Relaxed structures from a DFT study of interstitial H in amorphous In-Sc oxide (In:Sc = 5:1)

They can include metastable forms and reference structures, such as a clean host or a free molecule. Learned potentials proposed many of the starting structures, and made any amorphous part.

A periodic cell (HIn50O90Sc10, charge +1), relaxed in r2SCAN:
151
Lattice="12.5584 0 0 0 12.5584 0 0 0 12.5584" pbc="T T T"
In 7.919 10.898 0.066
O 1.541 12.198 0.132
O 4.662 2.382 0.183
O 6.801 5.203 0.302
In 10.931 12.082 0.508
O 6.096 11.73 0.897
In 6.88 7.335 1.012
O 2.591 7.427 1.297
Sc 12.493 8.832 1.448
O 7.708 9.22 1.382
O 12.227 10.8 1.422
O 10.987 4.846 1.46
O 10.478 8.382 1.458
O 3.649 10.623 1.576
O 2.403 1.531 1.837
O 8.396 2.592 1.762
O 9.262 11.74 1.845
In 0.624 5.051 1.894
In 3.91 5.746 1.909
In 1.653 11.493 2.097
O 11.272 1.186 2.247
In 7.276 4.263 2.203
In 7.697 0.612 2.269
In 10.376 3.059 2.346
In 4.251 2.405 2.379
O 5.247 7.337 2.391
In 10.319 6.581 2.473
O 8.155 6.177 2.551
O 12.538 6.973 2.558
In 3.43 8.797 2.634
O 5.248 4.241 2.661
O 2.442 4.642 2.845
O 5.731 1.031 2.867
In 0.671 1.623 3.01
O 1.412 9.466 3.09
In 4.984 11.601 3.057
In 8.463 9.788 3.175
O 0.002 3.623 3.374
O 7.08 11.327 3.591
O 0.221 12.15 3.741
In 10.578 12.323 3.775
O 2.915 11.945 3.908
O 4.746 9.726 4.078
O 8.719 0.859 4.234
O 10.132 10.307 4.213
O 10.037 3.588 4.287
O 3.131 7.4 4.303
In 1.019 7.596 4.286
Sc 5.709 7.928 4.279
O 3.944 2.56 4.477
O 7.395 3.978 4.536
O 10.227 6.338 4.528
O 7.655 8.294 4.585
Sc 1.866 3.96 4.769
In 8.15 6.068 4.838
O 1.478 1.921 4.895
In 1.447 10.868 5.044
In 5.338 3.955 5.108
O 5.776 6.036 5.075
Sc 11.383 4.714 5.207
O 0.653 5.803 5.21
In 7.17 12.286 5.445
In 3.258 0.895 5.596
In 8.713 2.632 5.564
O 0.202 9.141 5.569
O 5.026 12.264 5.605
O 3.319 4.55 6.04
O 10.951 12.335 5.995
In 3.895 6.642 6.127
In 10.927 10.181 6.095
O 0.388 3.642 6.331
O 5.351 8.328 6.349
In 4.665 10.316 6.309
In 12.506 1.579 6.389
O 1.398 12.429 6.494
O 7.082 10.63 6.712
O 10.5 2.393 6.771
Sc 7.392 8.588 6.788
O 7.918 1.063 6.865
O 8.094 6.61 6.938
O 2.596 9.919 6.904
O 10.914 5.316 7.137
O 9.576 8.888 7.119
O 5.708 3.367 7.296
O 2.197 7.103 7.329
In 0.594 5.443 7.429
Sc 0.921 8.714 7.515
O 8.237 3.807 7.578
O 3.481 1.593 7.667
In 9.89 0.557 7.76
O 4.734 5.743 7.867
H 9.379 9.489 7.864
Sc 3.767 3.608 7.963
In 6.78 5.307 7.976
O 11.937 10.261 7.95
Sc 10.117 6.966 8.179
O 12.248 7.176 8.32
O 12.078 0.94 8.406
O 4.851 10.836 8.442
In 0.75 11.784 8.367
In 7.129 2.213 8.542
In 10.181 3.776 8.483
O 1.989 4.622 8.738
O 9.201 11.365 8.748
O 7.333 8.81 8.768
In 7.022 10.991 8.906
In 4.146 0.223 9.079
In 3.212 6.395 9.067
Sc 3.32 9.728 9.225
O 9.23 1.9 9.325
O 6.273 0.476 9.389
O 1.379 9.151 9.419
O 9.486 5.634 9.466
O 2.408 11.651 9.544
O 4.306 8.009 9.758
Sc 10.677 10.531 9.803
O 10.559 8.54 9.877
O 11.711 3.565 9.968
O 4.037 3.803 10.008
O 6.505 5.813 10.052
In 12.313 1.558 10.418
In 0.089 7.641 10.398
In 6.388 8.071 10.422
O 12.235 11.714 10.41
O 1.91 6.526 10.727
O 1.706 2.142 10.849
O 6.898 2.827 10.761
In 2.132 4.253 10.937
O 6.628 10.365 10.969
In 8.249 5.444 11.152
O 4.277 -0.001 11.267
In 1.288 10.681 11.319
In 9.002 2.056 11.405
O 3.167 9.705 11.368
In 5.398 4.238 11.517
In 6.042 1.011 11.697
O 11.346 6.666 11.73
In 11.38 4.629 11.778
O 8.13 7.473 11.758
O 9.859 10.545 11.782
O 10.909 1.255 11.933
O 9.428 3.976 11.938
In 3.363 7.575 11.921
In 10.024 8.336 11.957
O 0.29 8.973 12.048
O 7.965 0.537 12.32
In 2.826 1.212 12.302
O 5.367 8.252 12.304
In 4.828 10.543 12.292
O 3.823 5.391 12.354
O 0.761 4.321 12.518

A periodic cell (HIn50O90Sc10, charge +1), relaxed in HSE06:
151
Lattice="12.5584 0 0 0 12.5584 0 0 0 12.5584" pbc="T T T"
In 7.913 10.892 0.083
O 4.655 2.38 0.164
O 1.589 12.182 0.152
O 6.808 5.206 0.287
In 10.914 12.057 0.526
O 6.101 11.621 0.942
In 6.889 7.345 1.012
O 2.624 7.431 1.289
O 10.526 8.329 1.405
Sc 12.509 8.815 1.427
O 7.777 9.196 1.4
O 12.238 10.787 1.388
O 10.98 4.83 1.466
O 3.633 10.607 1.571
O 2.402 1.587 1.832
O 8.412 2.615 1.814
O 9.244 11.77 1.838
In 0.631 5.045 1.889
In 3.923 5.745 1.911
In 1.649 11.462 2.106
In 7.276 4.278 2.186
In 7.708 0.635 2.291
O 11.279 1.192 2.288
In 4.267 2.393 2.377
In 10.392 3.061 2.393
O 5.258 7.33 2.389
O 8.157 6.171 2.542
In 10.321 6.573 2.458
O 5.257 4.225 2.636
O 12.55 6.962 2.554
In 3.425 8.796 2.631
O 5.723 0.997 2.81
O 2.439 4.697 2.869
In 0.69 1.612 3.029
In 4.997 11.573 3.009
O 1.406 9.449 3.062
In 8.421 9.804 3.216
O 0.027 3.621 3.358
O 7.074 11.344 3.624
O 0.229 12.139 3.734
In 10.573 12.338 3.805
O 2.919 11.943 3.906
O 4.756 9.726 4.053
O 10.107 10.329 4.219
O 8.712 0.862 4.251
O 10.081 3.556 4.337
O 3.125 7.43 4.32
In 1.02 7.607 4.274
Sc 5.684 7.923 4.281
O 4.004 2.535 4.475
O 10.206 6.323 4.502
O 7.408 3.995 4.558
O 7.63 8.288 4.587
Sc 1.841 3.983 4.766
In 8.136 6.077 4.828
O 1.489 1.939 4.909
In 5.348 3.955 5.114
O 5.74 6.03 5.056
In 1.454 10.894 5.061
Sc 11.376 4.748 5.223
O 0.643 5.828 5.22
In 7.145 12.288 5.473
In 3.267 0.908 5.596
In 8.72 2.634 5.579
O 0.201 9.152 5.554
O 5.013 12.261 5.657
O 3.31 4.535 6.033
O 10.945 12.328 6.005
In 3.884 6.628 6.12
In 10.929 10.18 6.09
O 0.368 3.661 6.32
O 5.344 8.335 6.339
In 4.647 10.309 6.303
In 12.515 1.604 6.423
O 1.385 12.457 6.506
O 7.091 10.631 6.726
O 10.498 2.379 6.811
Sc 7.379 8.587 6.788
O 2.578 9.939 6.837
O 7.918 1.071 6.862
O 8.058 6.61 6.92
O 9.579 8.883 7.115
O 10.916 5.324 7.151
O 5.707 3.377 7.304
O 2.209 7.111 7.332
In 0.596 5.457 7.426
Sc 0.932 8.721 7.499
O 8.232 3.805 7.591
O 3.493 1.601 7.679
In 9.884 0.555 7.769
O 4.729 5.742 7.855
H 9.375 9.485 7.854
O 11.949 10.261 7.941
Sc 3.767 3.619 7.959
In 6.777 5.306 7.975
Sc 10.137 6.974 8.199
O 12.258 7.184 8.32
O 12.084 0.934 8.427
O 4.841 10.816 8.44
In 0.748 11.783 8.37
In 7.127 2.212 8.534
In 10.166 3.779 8.494
O 1.976 4.626 8.725
O 7.318 8.81 8.768
O 9.208 11.371 8.757
In 7.021 10.981 8.911
In 4.146 0.199 9.055
In 3.219 6.39 9.062
O 9.208 1.893 9.334
Sc 3.329 9.718 9.264
O 6.263 0.473 9.362
O 1.406 9.135 9.396
O 9.474 5.641 9.455
O 2.41 11.64 9.531
O 4.31 7.992 9.773
Sc 10.679 10.535 9.809
O 10.566 8.553 9.873
O 11.677 3.546 9.989
O 4.011 3.862 10.011
O 6.511 5.817 10.039
In 12.299 1.557 10.429
In 0.119 7.643 10.392
In 6.393 8.066 10.421
O 12.252 11.689 10.408
O 6.869 2.839 10.732
O 1.935 6.524 10.72
O 1.674 2.152 10.896
In 2.111 4.259 10.926
O 6.636 10.375 10.971
In 8.242 5.441 11.139
O 4.282 0.009 11.259
In 1.299 10.687 11.333
In 8.996 2.036 11.404
O 3.179 9.705 11.367
In 5.388 4.251 11.513
In 6.024 1.047 11.639
O 11.343 6.657 11.667
In 11.363 4.632 11.783
O 8.134 7.462 11.753
O 9.847 10.538 11.785
O 10.886 1.201 11.921
O 9.415 3.963 11.905
In 3.387 7.563 11.922
In 10.023 8.321 11.933
O 0.334 8.96 12.036
O 7.899 0.564 12.336
In 2.828 1.216 12.31
O 5.387 8.253 12.296
In 4.83 10.541 12.287
O 3.843 5.403 12.372
O 0.75 4.368 12.503

A periodic cell (HIn50O90Sc10, charge +1), relaxed in r2SCAN:
151
Lattice="12.5584 0 0 0 12.5584 0 0 0 12.5584" pbc="T T T"
In 7.901 10.907 0.066
O 1.647 12.119 0.104
O 4.648 2.378 0.197
O 6.778 5.197 0.319
In 10.907 12.056 0.482
O 6.062 11.726 0.873
In 6.845 7.316 1.026
O 2.563 7.362 1.433
O 7.665 9.212 1.363
O 12.24 10.796 1.363
O 10.999 4.84 1.466
O 10.462 8.406 1.492
Sc 12.503 8.827 1.483
O 3.66 10.54 1.564
O 2.386 1.494 1.833
O 8.395 2.589 1.763
O 9.242 11.719 1.823
In 0.634 5.058 1.913
In 3.929 5.72 1.975
In 1.663 11.472 2.08
In 7.28 4.256 2.219
In 7.698 0.611 2.268
O 11.25 1.172 2.25
In 10.378 3.055 2.347
In 4.231 2.385 2.39
O 5.239 7.353 2.432
In 10.311 6.573 2.467
O 8.148 6.173 2.553
O 12.517 6.969 2.582
O 5.254 4.21 2.68
In 3.421 8.784 2.721
O 5.722 1.015 2.857
O 2.447 4.595 2.861
In 0.654 1.611 3.005
In 4.993 11.575 3.041
O 1.384 9.466 3.095
In 8.485 9.783 3.136
O 0.002 3.611 3.375
O 7.085 11.319 3.57
O 0.206 12.143 3.715
In 10.573 12.325 3.807
O 2.904 11.904 3.897
O 4.765 9.719 4.118
O 8.71 0.861 4.235
O 10.125 10.319 4.214
O 10.041 3.558 4.292
O 3.072 7.41 4.346
In 0.968 7.592 4.324
Sc 5.751 7.932 4.353
O 3.932 2.545 4.487
O 7.389 3.986 4.543
O 10.234 6.292 4.511
O 7.688 8.292 4.569
Sc 1.858 3.932 4.785
O 1.462 1.891 4.894
In 8.166 6.067 4.853
In 1.383 10.884 5.03
In 5.332 3.937 5.121
O 5.72 6.021 5.066
Sc 11.375 4.693 5.224
O 0.643 5.776 5.218
In 7.175 12.3 5.425
In 3.247 0.872 5.594
In 8.704 2.643 5.575
O 0.203 9.162 5.591
O 5.027 12.267 5.576
O 10.937 12.317 6.023
O 3.306 4.535 6.056
In 3.875 6.623 6.118
In 10.821 10.121 6.151
In 4.735 10.314 6.307
In 12.493 1.568 6.397
O 0.404 3.621 6.358
O 5.369 8.31 6.433
O 1.384 12.408 6.509
O 7.1 10.646 6.689
O 10.499 2.416 6.779
Sc 7.668 8.643 6.804
O 7.896 1.086 6.865
O 8.016 6.585 6.921
O 9.688 8.664 7.009
O 2.629 9.916 7.001
O 10.931 5.336 7.146
O 5.694 3.393 7.318
O 2.168 7.101 7.311
In 0.583 5.429 7.446
Sc 0.894 8.722 7.528
O 3.463 1.62 7.647
O 8.227 3.823 7.571
In 9.872 0.598 7.771
O 4.683 5.74 7.907
Sc 3.751 3.627 7.983
In 6.754 5.322 7.986
O 11.914 10.259 7.965
Sc 10.164 7.053 8.185
H 4.982 8.115 8.319
O 12.061 0.957 8.43
O 12.288 7.168 8.38
O 4.878 10.949 8.411
In 0.698 11.792 8.39
In 10.161 3.833 8.497
In 7.138 2.244 8.557
O 1.989 4.657 8.789
O 7.359 8.844 8.77
O 9.153 11.494 8.822
In 7.038 11.019 8.894
In 4.16 0.305 9.08
In 3.174 6.468 9.057
Sc 3.265 9.893 9.082
O 4.535 8.184 9.2
O 9.232 1.963 9.341
O 6.285 0.525 9.424
O 1.366 9.19 9.425
O 9.458 5.666 9.478
O 2.394 11.729 9.534
Sc 10.619 10.506 9.731
O 10.607 8.525 9.942
O 11.708 3.605 9.981
O 4.035 3.727 10.041
O 6.463 5.853 10.06
In 12.286 1.595 10.423
In 0.094 7.672 10.442
O 12.208 11.641 10.424
In 6.488 8.11 10.453
O 1.991 6.611 10.724
O 6.907 2.876 10.79
O 1.674 2.149 10.887
In 2.151 4.25 10.959
O 6.62 10.347 10.973
In 8.212 5.412 11.138
O 3.253 9.611 11.224
O 4.283 0.005 11.251
In 1.315 10.636 11.291
In 8.999 2.072 11.422
In 5.37 4.247 11.546
In 6.04 1.033 11.701
In 11.369 4.67 11.786
O 11.387 6.711 11.815
O 8.129 7.444 11.787
O 9.832 10.523 11.772
O 10.902 1.25 11.937
O 9.427 3.992 11.965
In 9.995 8.337 11.992
In 3.258 7.586 12.084
O 0.547 8.879 12.143
O 5.315 8.144 12.216
O 7.955 0.55 12.334
In 2.829 1.204 12.295
In 4.803 10.547 12.252
O 3.782 5.378 12.399
O 0.768 4.4 12.507

A periodic cell (HIn50O90Sc10, charge +1), relaxed in HSE06:
151
Lattice="12.5584 0 0 0 12.5584 0 0 0 12.5584" pbc="T T T"
In 7.894 10.9 0.084
O 1.694 12.097 0.112
O 4.638 2.373 0.179
O 6.79 5.205 0.303
In 10.889 12.035 0.5
O 6.063 11.612 0.915
In 6.855 7.326 1.023
O 12.249 10.797 1.344
O 2.596 7.374 1.422
O 10.509 8.36 1.442
O 7.733 9.187 1.383
O 10.992 4.826 1.472
Sc 12.512 8.824 1.47
O 3.644 10.528 1.559
O 2.384 1.528 1.832
O 8.409 2.613 1.816
O 9.221 11.746 1.815
In 0.639 5.056 1.91
In 3.94 5.721 1.978
In 1.665 11.454 2.081
In 7.275 4.271 2.201
In 7.709 0.635 2.29
O 11.25 1.184 2.295
In 4.248 2.367 2.383
In 10.389 3.061 2.398
O 5.249 7.349 2.425
O 8.152 6.166 2.544
In 10.316 6.569 2.452
O 5.258 4.191 2.647
O 12.531 6.965 2.578
In 3.413 8.787 2.719
O 5.714 0.977 2.804
O 2.441 4.654 2.889
In 0.667 1.605 3.022
In 5.011 11.541 2.987
O 1.375 9.46 3.074
In 8.443 9.8 3.18
O 0.022 3.609 3.359
O 7.08 11.336 3.601
O 0.206 12.142 3.707
In 10.567 12.338 3.839
O 2.902 11.896 3.9
O 4.772 9.721 4.098
O 10.102 10.337 4.226
O 8.701 0.864 4.253
O 10.074 3.541 4.344
In 0.968 7.604 4.314
O 3.062 7.45 4.366
Sc 5.723 7.927 4.355
O 3.982 2.523 4.479
O 10.218 6.287 4.485
O 7.394 4.003 4.56
O 7.662 8.285 4.568
Sc 1.832 3.953 4.783
In 8.158 6.073 4.834
O 1.468 1.905 4.911
O 5.66 6.014 5.032
In 1.371 10.914 5.029
In 5.334 3.937 5.126
Sc 11.369 4.733 5.242
O 0.632 5.8 5.226
In 7.151 12.3 5.451
In 3.255 0.883 5.594
In 8.707 2.648 5.59
O 0.221 9.181 5.585
O 5.014 12.263 5.634
O 10.932 12.307 6.035
O 3.289 4.518 6.055
In 3.858 6.607 6.111
In 10.819 10.111 6.157
O 0.382 3.639 6.346
In 4.721 10.306 6.307
In 12.5 1.591 6.429
O 5.357 8.315 6.419
O 1.377 12.419 6.513
O 7.112 10.642 6.697
O 10.496 2.399 6.816
Sc 7.657 8.633 6.803
O 7.896 1.092 6.86
O 7.956 6.578 6.88
O 9.687 8.644 7
O 2.635 9.918 7.019
O 10.937 5.344 7.162
O 5.692 3.4 7.321
O 2.172 7.098 7.313
In 0.585 5.438 7.446
Sc 0.912 8.732 7.526
O 8.222 3.82 7.581
O 3.473 1.624 7.658
In 9.867 0.595 7.778
O 4.676 5.735 7.893
Sc 3.751 3.634 7.981
In 6.749 5.318 7.984
O 11.926 10.257 7.958
Sc 10.198 7.073 8.211
H 4.975 8.106 8.323
O 12.077 0.951 8.446
O 12.303 7.174 8.384
O 4.886 10.928 8.418
In 0.704 11.788 8.39
In 7.137 2.244 8.546
In 10.148 3.836 8.505
O 1.973 4.657 8.785
O 7.352 8.84 8.767
O 9.165 11.494 8.825
In 7.047 11.007 8.896
In 3.175 6.455 9.047
In 4.167 0.277 9.053
Sc 3.271 9.883 9.091
O 4.53 8.168 9.199
O 9.212 1.956 9.347
O 6.278 0.526 9.396
O 1.381 9.178 9.422
O 9.446 5.677 9.456
O 2.402 11.718 9.523
Sc 10.631 10.515 9.741
O 10.619 8.541 9.935
O 11.674 3.585 9.999
O 4.015 3.788 10.045
O 6.477 5.857 10.046
In 12.277 1.596 10.432
In 0.122 7.67 10.441
In 6.5 8.111 10.448
O 12.23 11.62 10.417
O 2.026 6.616 10.722
O 6.881 2.887 10.762
O 1.647 2.162 10.935
In 2.143 4.256 10.96
O 6.633 10.351 10.973
In 8.218 5.421 11.123
O 4.294 0.015 11.243
O 3.262 9.606 11.229
In 1.324 10.63 11.296
In 8.993 2.053 11.419
In 5.368 4.267 11.541
In 6.025 1.076 11.641
O 11.373 6.691 11.742
In 11.358 4.662 11.794
O 8.139 7.444 11.779
O 9.82 10.521 11.777
O 10.881 1.2 11.921
O 9.416 3.98 11.928
In 10.004 8.329 11.969
In 3.295 7.575 12.083
O 0.539 8.881 12.131
O 5.339 8.135 12.201
In 4.799 10.556 12.236
In 2.831 1.202 12.3
O 7.89 0.577 12.35
O 3.801 5.384 12.419
O 0.763 4.443 12.499

A periodic cell (HIn50O90Sc10, charge -1), relaxed in r2SCAN:
151
Lattice="12.5584 0 0 0 12.5584 0 0 0 12.5584" pbc="T T T"
In 7.918 10.917 0.025
O 1.617 12.165 0.107
O 4.685 2.37 0.219
O 6.777 5.211 0.296
In 10.923 12.109 0.454
O 6.116 11.796 0.847
In 6.867 7.342 1.012
O 2.611 7.387 1.315
O 10.431 8.421 1.447
O 7.676 9.245 1.352
O 12.23 10.832 1.361
O 10.974 4.843 1.481
Sc 12.459 8.87 1.461
O 3.701 10.598 1.598
O 8.391 2.58 1.778
O 9.269 11.739 1.824
O 2.398 1.512 1.86
In 0.632 5.088 1.915
In 3.93 5.729 1.902
In 1.683 11.5 2.051
O 11.254 1.192 2.232
In 7.267 4.258 2.178
In 7.687 0.586 2.257
In 4.253 2.378 2.396
In 10.366 3.059 2.367
In 10.291 6.597 2.424
O 5.252 7.326 2.415
O 8.14 6.174 2.516
O 12.509 7.005 2.552
In 3.443 8.77 2.646
O 5.247 4.216 2.662
O 2.455 4.637 2.847
O 5.734 1.011 2.9
In 0.655 1.624 3.018
O 1.402 9.475 3.051
In 8.51 9.784 3.124
In 4.969 11.588 3.122
O 0.021 3.626 3.349
O 7.085 11.296 3.558
O 0.202 12.158 3.666
In 10.573 12.326 3.795
O 2.886 11.929 3.868
O 4.737 9.7 4.096
O 8.694 0.837 4.246
O 10.166 10.297 4.191
O 3.099 7.407 4.31
In 1.006 7.604 4.29
Sc 5.759 7.936 4.312
O 10.126 3.44 4.357
O 3.938 2.526 4.489
O 7.417 3.954 4.506
O 10.2 6.255 4.454
O 7.703 8.283 4.529
Sc 1.861 3.951 4.77
In 8.133 6.056 4.826
O 1.451 1.896 4.923
In 1.346 10.873 4.941
O 5.76 6.003 5.033
In 5.343 3.931 5.104
Sc 11.392 4.724 5.189
O 0.644 5.797 5.16
In 7.155 12.263 5.419
O 5.003 12.203 5.541
In 3.233 0.847 5.602
In 8.718 2.616 5.605
O 0.234 9.151 5.568
O 3.32 4.541 6.024
O 10.959 12.302 5.985
In 3.909 6.644 6.119
In 10.853 10.12 6.15
O 0.373 3.669 6.291
O 5.401 8.278 6.335
In 4.711 10.254 6.341
O 1.466 12.291 6.441
In 12.515 1.598 6.459
O 7.041 10.606 6.663
Sc 7.618 8.62 6.803
O 7.858 1.055 6.862
O 10.517 2.317 6.891
O 8.031 6.572 6.889
O 9.669 8.68 6.976
O 10.911 5.327 7.11
O 2.708 9.773 7.091
O 5.696 3.394 7.296
O 2.147 7.046 7.27
In 0.574 5.43 7.429
O 8.218 3.803 7.503
Sc 0.949 8.733 7.534
O 3.557 1.58 7.626
In 9.746 0.499 7.799
O 4.693 5.732 7.885
O 11.994 10.259 7.946
Sc 3.743 3.601 7.972
In 6.759 5.33 7.966
Sc 10.153 7.07 8.146
O 12.264 7.167 8.339
O 0.479 1.334 8.448
In 0.747 11.847 8.378
In 10.132 3.822 8.474
O 4.864 10.861 8.45
In 7.082 2.238 8.552
H 11.116 0.028 8.803
O 1.982 4.62 8.754
O 7.259 8.745 8.754
O 8.965 11.347 8.837
In 6.952 10.931 8.918
In 3.145 6.43 9.035
In 4.123 0.235 9.095
Sc 3.314 9.731 9.193
O 9.129 1.989 9.321
O 6.234 0.508 9.413
O 9.407 5.672 9.408
O 1.393 9.094 9.462
O 2.425 11.614 9.542
Sc 10.625 10.614 9.665
O 4.272 7.991 9.769
O 10.606 8.601 9.886
O 11.642 3.599 9.982
O 4.037 3.715 10.009
O 6.471 5.784 10.057
In 12.353 1.607 10.364
In 0.057 7.645 10.418
In 6.344 8.038 10.423
O 12.26 11.689 10.441
O 1.888 6.519 10.733
O 6.886 2.845 10.788
O 1.675 2.231 11.028
In 2.161 4.286 10.979
O 6.582 10.325 10.989
In 8.247 5.465 11.129
O 4.277 0.004 11.276
In 1.286 10.643 11.307
In 9.017 2.089 11.387
O 3.171 9.696 11.397
In 5.395 4.233 11.499
In 6.059 1.005 11.692
O 11.267 6.68 11.726
O 9.852 10.578 11.744
In 11.363 4.642 11.8
O 8.112 7.483 11.75
O 10.939 1.292 11.884
In 3.324 7.585 11.918
In 9.993 8.389 11.921
O 9.4 4.008 11.975
O 0.363 8.91 12.104
O 8.006 0.554 12.296
In 2.856 1.217 12.325
O 3.801 5.358 12.34
O 5.342 8.206 12.311
In 4.823 10.552 12.302
O 0.746 4.434 12.53

A periodic cell (HIn50O90Sc10, charge -1), relaxed in HSE06:
151
Lattice="12.5584 0 0 0 12.5584 0 0 0 12.5584" pbc="T T T"
In 7.92 10.915 0.021
O 1.686 12.139 0.114
O 4.686 2.356 0.217
O 6.781 5.212 0.282
In 10.896 12.099 0.474
O 6.138 11.788 0.803
In 6.873 7.35 1.007
O 2.651 7.401 1.303
O 12.239 10.84 1.331
O 10.467 8.374 1.396
Sc 12.461 8.872 1.445
O 7.714 9.238 1.359
O 10.961 4.83 1.492
O 3.729 10.6 1.61
O 8.382 2.598 1.832
O 9.253 11.763 1.829
O 2.384 1.549 1.86
In 0.622 5.083 1.917
In 3.932 5.731 1.9
In 1.685 11.486 2.049
In 7.25 4.271 2.163
In 7.682 0.596 2.27
O 11.242 1.211 2.279
In 4.258 2.362 2.394
In 10.353 3.066 2.414
In 10.29 6.593 2.414
O 5.259 7.323 2.408
O 8.138 6.166 2.506
O 12.52 7.007 2.546
O 5.238 4.201 2.635
In 3.443 8.776 2.641
O 5.714 0.974 2.857
O 2.44 4.694 2.868
In 0.654 1.623 3.037
O 1.399 9.479 3.022
In 8.458 9.792 3.159
In 4.948 11.582 3.154
O 0.031 3.63 3.354
O 7.066 11.308 3.573
O 0.185 12.159 3.653
In 10.552 12.325 3.818
O 2.863 11.93 3.868
O 4.731 9.693 4.096
O 10.135 10.294 4.19
O 8.676 0.835 4.256
O 3.089 7.436 4.322
In 1.008 7.616 4.277
Sc 5.728 7.923 4.315
O 10.132 3.45 4.397
O 10.179 6.253 4.435
O 3.984 2.497 4.488
O 7.406 3.965 4.526
O 7.672 8.271 4.524
Sc 1.831 3.981 4.768
In 8.117 6.054 4.808
O 1.452 1.914 4.939
In 1.314 10.906 4.934
O 5.706 5.993 5.004
In 5.336 3.928 5.114
Sc 11.378 4.761 5.209
O 0.627 5.826 5.17
In 7.143 12.256 5.439
O 4.988 12.186 5.546
In 3.233 0.858 5.616
In 8.714 2.618 5.614
O 0.252 9.168 5.558
O 3.306 4.523 6.02
O 10.922 12.263 5.99
In 3.895 6.628 6.113
In 10.838 10.099 6.151
O 0.365 3.699 6.291
O 5.388 8.269 6.331
In 4.709 10.239 6.351
O 1.46 12.303 6.441
In 12.537 1.643 6.496
O 7.042 10.59 6.656
Sc 7.605 8.598 6.803
O 7.863 1.054 6.856
O 10.529 2.301 6.904
O 7.969 6.556 6.854
O 9.668 8.648 6.968
O 10.92 5.338 7.13
O 2.721 9.773 7.116
O 5.695 3.395 7.311
O 2.155 7.049 7.275
In 0.583 5.449 7.433
O 8.217 3.791 7.507
Sc 0.967 8.746 7.533
O 3.567 1.581 7.639
In 9.754 0.489 7.795
O 4.683 5.721 7.875
O 12.005 10.261 7.932
Sc 3.743 3.611 7.979
In 6.75 5.314 7.965
Sc 10.188 7.086 8.18
O 12.282 7.177 8.349
In 0.759 11.842 8.379
O 0.478 1.32 8.466
In 7.086 2.226 8.55
In 10.122 3.823 8.474
O 4.882 10.849 8.451
H 11.114 0.031 8.825
O 1.976 4.63 8.754
O 7.257 8.738 8.75
O 8.978 11.332 8.82
In 6.969 10.915 8.92
In 3.154 6.43 9.032
In 4.145 0.218 9.084
Sc 3.327 9.729 9.199
O 9.12 1.983 9.312
O 6.245 0.497 9.395
O 9.401 5.675 9.395
O 1.411 9.088 9.459
O 2.442 11.608 9.526
Sc 10.641 10.624 9.666
O 4.279 7.982 9.77
O 10.621 8.615 9.881
O 11.606 3.575 9.998
O 4.02 3.754 10.017
O 6.481 5.781 10.043
In 12.361 1.615 10.376
In 0.091 7.652 10.423
In 6.35 8.034 10.416
O 12.293 11.668 10.421
O 1.92 6.526 10.733
O 6.865 2.838 10.772
In 2.166 4.304 10.997
O 6.592 10.317 10.984
O 1.657 2.255 11.077
In 8.245 5.463 11.114
O 4.286 0.026 11.26
In 1.306 10.642 11.307
In 9.036 2.079 11.366
O 3.194 9.7 11.395
In 5.394 4.228 11.498
In 6.068 1.006 11.684
O 11.268 6.672 11.663
O 8.121 7.472 11.745
O 9.848 10.574 11.747
In 11.352 4.646 11.799
O 10.941 1.25 11.874
O 9.395 4 11.946
In 3.353 7.587 11.914
In 9.995 8.377 11.895
O 0.395 8.908 12.102
O 8.01 0.576 12.289
In 2.866 1.222 12.328
O 5.364 8.198 12.298
In 4.828 10.568 12.296
O 3.811 5.349 12.352
O 0.732 4.482 12.524
